Calculated properties

At the GGA-PBE level, ordered Na₃OBr₀.₅I₀.₅ (space group P4/mmm, tetragonal) (+1% equibiaxial strain in (100)) shows a computed Eg (direct) of 1.877 eV.

At the SCAN level, VFeS₂F₂ (space group Pmm2, orthorhombic) (pressurized to 8 GPa) (remark: doubtful) shows a density of electronic states g(E) within roughly 0.2 eV on either side of the Fermi level of 0.470 states/eV per atom and an electron spin polarization in an energy window around EF of 43.77 %.

According to GGA-PBE, In5GaAlN7 (space group R3m) (-2.4% biaxial strain in the (0001) plane) has a V/N of 14 Å3/atom.

According to BLYP, Nb₄CN₃ (space group Cm, monoclinic) (remark: doubtful: it includes the strain energy of another functional's geometry) has an energy per atom referenced to the Cmm2 atomic arrangement of -1.163 meV per atom.

According to GGA-PBEsol, SnWS₃Se (space group P3m1, trigonal) (remark: doubtful: it includes the strain energy of another functional's geometry) has a ΔHf of -0.4 eV/atom.

According to SevenNet-0 (machine-learned potential), ZrSi₃C₄ (space group P3m1, trigonal) has an elastic stiffness constant C44 of 30.53 GPa.

At the GGA-PBEsol level, TaAl2 (space group P6222) shows a frequency of the lowest Γ-point optical mode (negative values denote imaginary frequencies) of -63.59 cm⁻¹.

At the GW (G0W0@PBE) level, ScGaO₃ (space group Pm3̄m, cubic) shows a computed Eg (direct) of 3.619 eV.

At the HSE level, ordered Cd₀.₂Hg₀.₈S (space group I4̄m2, tetragonal) shows a computed electronic band gap of 0.6 eV.

According to MACE-MPA-0+D3(BJ) (machine-learned potential), AlB₇P₈ (space group P6̄m2, hexagonal) (pressurized to 4 GPa) has a V/N of 15 Å3/atom.

According to PET-OMAD-S+D3(BJ) (machine-learned potential), MoSSe (space group P6̄m2, hexagonal) (+1.2% equibiaxial strain in (0001)) has a strain energy Es of 4.029 meV per atom and a mean in-plane stress σ∥ (positive = tensile) of 3.032 GPa.

At the HSE level, a free-standing 2D crystal of AsSbSeTe₂ shows an electron affinity (EA) of 4.3 eV.

At the SevenNet-l3i5 (machine-learned potential) level, RuIr₂NbO₈ (space group Cmm2, orthorhombic) shows a ΔHf of -1.3 eV/atom.

According to BLYP+U, cubic rhenium trioxide (remark: without LO-TO splitting) has a highest Γ-point phonon frequency of 656 cm⁻¹.

At the SevenNet-0 (machine-learned potential) level, InB4N5 (space group R3m) (remark: doubtful: it relaxed to a cell whose proportions differ from the given one's by over 8%; without LO-TO splitting) shows a highest Γ-point phonon frequency of 1251 cm⁻¹.

According to GGA-PBEsol, CuGaSTe (space group R3m) (-1% uniaxial strain along [0001]) has a strain energy Es of 0.792 meV per atom and a stress along the uniaxial loading direction (positive for tension) of -1.087 GPa.